* Al4P2SbAs (space group Pm): DFT-PBEsol mass per unit volume 3.292 g/cm3, mean nearest-neighbour distance 2.419 Å, mean nearest-neighbour (NN) distance of arsenic for a coordination number of 4 2.464 Å, mean nearest-neighbour (NN) distance of antimony for a coordination number of 4 2.582 Å
* ScTiN2 (space group P4/mmm): DFT-r2SCAN density of states N(E) averaged over approximately E_F ± 0.4 eV 0.287 states/eV per atom
* CoNiGeSi (space group P21), (100) surface, 4.6 Å film: DFT-PBEsol (remark: doubtful: it includes the strain energy of another functional's geometry) surface energy γ 1.40 J m-2
* Zn4TeSSe2 (space group Cm): DFT-PBEsol electron band mass 0.11 m0
* Sn4Cu3Au (space group C2/m), Cd_Au, substituted fraction x = 1/4: DFT-PBE density of states N(E) averaged over approximately E_F ± 0.4 eV 0.351 states/eV per atom
* In3ScN4 (space group Pm-3m): DFT-PBE mass per unit volume 7.287 g/cm3, mean nearest-neighbour distance 2.332 Å, a 4.665 Å, mean nearest-neighbour (NN) distance of scandium for a coordination number of 6 2.332 Å, mean nearest-neighbour (NN) distance of indium for a coordination number of 6 2.332 Å
* GaMo4S8 (space group F-43m): AM05 (remark: doubtful) density of states N(E) averaged over approximately E_F ± 0.4 eV 0.371 states/eV per atom
* CaBa2F6 (space group P-3m1): DFT-PBEsol electron band mass 0.50 m0
* Sn2SbCl (11-20) (space group R-3m), 6.7 Å thick layer: DFT-PBE mean nearest-neighbour distance 2.945 Å, separation of the film's two opposite outermost atomic planes 4.551 Å, smallest interatomic separation 2.909 Å
* ScKO2 (11-20) (space group R-3m), 7.9 Å thick layer: DFT-PBEsol calculated energy gap 3.11 eV
* RhFe, (110) film, approximately 10 Å thick, with Zr on the outermost Fe sites: DFT-PBE total magnetic moment per atom 1.15 μB/atom
* In2Bi2As3Br3, neutral As_In (next to 1 As and 5 Br) in a sheet, relative to the pure elements, supercell of 20 atoms: rVV10 formation enthalpy 1.27 eV